First-principles data

Compound	Space group	Method	Remark	Calculated bandgap [eV]
cubic CrAl	Pm-3m, no. 221	HSE06	not the ground state	0.00
SrAuSi	P-6m2	HSE06	-	0.00